Computed values

r2SCAN with HSE06's shift predicts that glassy Si26.2P6.1O67.7 (remark: a learned potential made the glass) has a calculated Tauc gap of 7.91 eV and a refractive index n at λ = 633 nm of 1.481.
r2SCAN with HSE06's shift predicts that glassy Mg15.4B12.6Si12.6O59.4 (remark: a learned potential made the glass) has a calculated Tauc gap of 6.43 eV and a refractive index n at λ = 633 nm of 1.558.